Formula & Case & Theory & Remark & Result \\
\hline
bilayer of MoSSe (S-Mo-Se from the bottom) in AbA CaC stacking & stacking order: bottom → top, anions: uppercase & optB86b-vdW & not checked against measurements & out-of-plane potential difference (top minus bottom, in vacuum) 1446.0 mV; interlayer shear mode (SM) frequency for rigid layers 17.9 cm⁻¹; interlayer breathing mode frequency in the rigid-layer approximation 31.9 cm⁻¹ \\
bilayer of H-WSTe (Te-W-S from the bottom) on WSe2 midway between AbA BaB and AbA CbC stacking & stacking order: bottom → top, anions: uppercase, in-plane lattices: strained to match & optB86b-vdW & not checked against measurements & out-of-plane potential difference (top minus bottom, in vacuum) -1304.8 mV \\